r²SCAN gives Ca2RhO4 (Cmmm) a resistivity times mean free path along worst axis of 958 ×10⁻¹⁶ Ω m².
r2SCAN+rVV10 gives Pd<sub>3</sub>Ta<sub>4</sub>Te<sub>16</sub> (C2/m, No. 12) a resistivity times mean free path along worst axis of 142 ×10⁻¹⁶ Ω m².
r²SCAN predicts that BaCu2Ag (R-3m) has a resistivity times mean free path along worst axis of 31.9 ×10⁻¹⁶ Ω m².
r²SCAN gives Ni<sub>2</sub>Sc<sub>5</sub>Si (I4/mcm, No. 140) a resistivity times mean free path along worst axis of 25.7 ×10⁻¹⁶ Ω m².
r²SCAN predicts that AgPd<sub>5</sub>Y<sub>2</sub> (I4/mmm, No. 139) has a resistivity times mean free path along worst axis of 24.3 ×10⁻¹⁶ Ω m².
r²SCAN predicts that ZnRh<sub>2</sub>Ca<sub>3</sub> (R-3c, No. 167) has a resistivity times mean free path along worst axis of 43.4 ×10⁻¹⁶ Ω m².